- amorphous HfO2 with a surface OH density of 6.7 nm⁻², surface O atom (bonded to 2 Hf, and to B of the adsorbate; 1.6 Å below the adsorbate-free surface's top heavy atom) beside intact adsorbed BCl3, surface coverage 0.84 nm⁻²: r2SCAN+rVV10 (remark: one small patch, and a learned potential made the glass; a bond of the surface opens) shortest bond length O-Hf 2.15 Å, longest bond length O-Hf 2.24 Å, bond length O-B (to the adsorbate) 1.40 Å